sinoite (Si2N2O), iron incorporated on the silicon sublattice, charge -2, spin 2, about C1 symmetry, nucleus: Si with 1 O at 1.64 Å and 3 N at 1.64 to 1.75 Å, 3.04 Å from the atom with the most spin by HSE06 hybrid DFT (remark: the isotropic part lacks core polarization) → smallest-magnitude principal value of the ²⁹Si hyperfine tensor 1.04 MHz, ²⁹Si principal hyperfine coupling constant (intermediate in magnitude) 2.39 MHz, ²⁹Si HF tensor principal value A_ii (largest in magnitude) 2.57 MHz
Si-I, boron-vacancy complex (B_Si–v_Si), charge 0, spin 1/2, about Cs symmetry, nucleus: Si with 4 Si at 2.35 to 2.36 Å, 3.81 Å from the atom with the most spin, mean of 2 alike by HSE06 hybrid DFT (remark: the isotropic part lacks core polarization) → smallest-magnitude principal value of the ²⁹Si hyperfine tensor -23.6 MHz, ²⁹Si principal hyperfine coupling constant (intermediate in magnitude) -24.6 MHz, ²⁹Si HF tensor principal value A_ii (largest in magnitude) -37.8 MHz
beta-Si3N4, magnesium–vacancy complex (Mg_Si–v_N), charge -2, spin 1/2, on the N site with 3 Si at a mean 1.73 Å, about Cs symmetry, nucleus: Si with 3 N at 1.77 to 1.78 Å, 2.95 Å from the atom with the most spin by HSE06 hybrid DFT (remark: the isotropic part lacks core polarization) → smallest-magnitude principal value of the ²⁹Si hyperfine tensor -675 MHz, ²⁹Si principal hyperfine coupling constant (intermediate in magnitude) -682 MHz, ²⁹Si HF tensor principal value A_ii (largest in magnitude) -779 MHz
4H-SiC, carbon–silicon divacancy (v_C–v_Si), 4H polytype, charge -1, spin 1/2, on the quasi-cubic site of C and the quasi-cubic site of Si, about Cs symmetry, nucleus: Si with 4 C at 1.81 to 1.91 Å, 3.67 Å from the atom with the most spin, mean of 2 alike by HSE06 hybrid DFT (remark: the isotropic part lacks core polarization) → smallest-magnitude principal value of the ²⁹Si hyperfine tensor 5.05 MHz, ²⁹Si principal hyperfine coupling constant (intermediate in magnitude) 5.60 MHz, ²⁹Si HF tensor principal value A_ii (largest in magnitude) 5.72 MHz
low quartz (SiO2), magnesium–vacancy complex (Mg_Si–v_O), charge +1, spin 1/2, about C1 symmetry, nucleus: Si with 4 O at 1.58 to 1.81 Å, part of the defect, 5.81 Å from the atom with the most spin by HSE06 hybrid DFT (remark: HSE06, which gave the structure, may spread the hole too far; the isotropic part lacks core polarization) → smallest-magnitude principal value of the ²⁹Si hyperfine tensor 0.06 MHz, ²⁹Si principal hyperfine coupling constant (intermediate in magnitude) 0.08 MHz, ²⁹Si HF tensor principal value A_ii (largest in magnitude) -0.13 MHz
zinc-blende SiGe, carbon interstitial, an ordered alloy, charge +1, spin 1/2, about C2v symmetry, nucleus: Si with 4 Ge at 2.38 to 2.40 Å, 6.94 Å from the atom with the most spin, mean of 4 alike by HSE06 hybrid DFT (remark: sensitive to the k-mesh; the isotropic part lacks core polarization) → smallest-magnitude principal value of the ²⁹Si hyperfine tensor -3.62 MHz, ²⁹Si principal hyperfine coupling constant (intermediate in magnitude) -3.77 MHz, ²⁹Si HF tensor principal value A_ii (largest in magnitude) -4.22 MHz
polar orthorhombic HfO2 (#29), silicon incorporated on the hafnium sublattice, charge +1, spin 1/2, about C1 symmetry, nucleus: Si with 6 O at 1.78 to 1.87 Å, part of the defect, 1.78 Å from the atom with the most spin by HSE06 hybrid DFT (remark: the electron may be partly the host's own; the isotropic part lacks core polarization) → smallest-magnitude principal value of the ²⁹Si hyperfine tensor 31.0 MHz, ²⁹Si principal hyperfine coupling constant (intermediate in magnitude) 32.4 MHz, ²⁹Si HF tensor principal value A_ii (largest in magnitude) 33.2 MHz